spinel MgMn2O4 (I41/amd) | r2SCAN+U | magnetic moment per atom 0.0 Bohr magnetons per atom; vs experimental value: MgMn2O4 (phase not stated): saturation moment per atom 0.029 μB (4.2 K, approximate)
WO3 (P21/c) | r²SCAN | magnetic moment per atom 0.0 Bohr magnetons per atom
Re2FeCoB2 (Pmc21) | r²SCAN | magnetic moment per atom 0.0 Bohr magnetons per atom
monoclinic NaSbS2 (C2/c) | HSEsol | magnetic moment per atom 0.0 Bohr magnetons per atom
LiMgFeF6 (R3) | r2SCAN+U | magnetic moment per atom 0.0 Bohr magnetons per atom
Cs2BeCrCl6 (P21/m) | r2SCAN+rVV10 | magnetic moment per atom 0.0 Bohr magnetons per atom
K2CuAuBr6 (P21/c) | r2SCAN+rVV10 | magnetic moment per atom 0.0 Bohr magnetons per atom
K2BaOsO6 (Pc) | GGA-PBE | magnetic moment per atom 0.0 Bohr magnetons per atom
BeCO3 (I-4) | r²SCAN | magnetic moment per atom 0.0 Bohr magnetons per atom
Ti3Ni8In5 (Pm-3m) | r²SCAN | magnetic moment per atom 0.0 Bohr magnetons per atom
TaNTe (Pmmn) | r2SCAN+rVV10 | magnetic moment per atom 0.0 Bohr magnetons per atom
SrDyRh2 (Fm-3m) | GGA-PBE (remark: 4f moments left out) | magnetic moment per atom 0.0 Bohr magnetons per atom
HfCuGa (P63/mmc) | r²SCAN | magnetic moment per atom 0.0 Bohr magnetons per atom
PdRhO2 delafossite | GGA-PBE | magnetic moment per atom 0.0 Bohr magnetons per atom
Sr2CaTeO6 (C2/m) | r²SCAN | magnetic moment per atom 0.0 Bohr magnetons per atom
Mn2Cu (I4/mmm) | r²SCAN | magnetic moment per atom 0.0 Bohr magnetons per atom
Pd2In3 (P-3m1) | r²SCAN | magnetic moment per atom 0.0 Bohr magnetons per atom
SrCu2Sn2 (P4/nmm) | r²SCAN | magnetic moment per atom 0.0 Bohr magnetons per atom
Tl3MnBr5 (C2/m) | r2SCAN+U+rVV10 | magnetic moment per atom 0.0 Bohr magnetons per atom
La2Cu6Zn11 (R-3m) | r²SCAN | magnetic moment per atom 0.0 Bohr magnetons per atom
CsV(CO3)2 (R-3) | r²SCAN | magnetic moment per atom 0.0 Bohr magnetons per atom
EuPb3 (Pm-3m) | r²SCAN | magnetic moment per atom 0.0 Bohr magnetons per atom
V4FeZnB4 (P4/m) | r²SCAN | magnetic moment per atom 0.3 Bohr magnetons per atom
Ag2FeIO6 (R-3) | r2SCAN+rVV10 | magnetic moment per atom 0.0 Bohr magnetons per atom
Zr6PbBi (P-4m2) | r²SCAN | magnetic moment per atom 0.1 Bohr magnetons per atom
CaZrAsN (R-3m) | r²SCAN | magnetic moment per atom 0.0 Bohr magnetons per atom
Cs3TlPoS (Pmn21) | optB86b-vdW | magnetic moment per atom 0.0 Bohr magnetons per atom
Ba2BiSbO6 (C2/m) | GGA-PBE | magnetic moment per atom 0.0 Bohr magnetons per atom
CsFe2O4 (I-4) | r²SCAN | magnetic moment per atom 0.1 Bohr magnetons per atom
CsCl-type TiRu | r²SCAN | magnetic moment per atom 0.0 Bohr magnetons per atom
LaNiBi (F-43m) | r²SCAN | magnetic moment per atom 0.0 Bohr magnetons per atom
SiO2N (Fdd2) | r²SCAN | magnetic moment per atom 0.0 Bohr magnetons per atom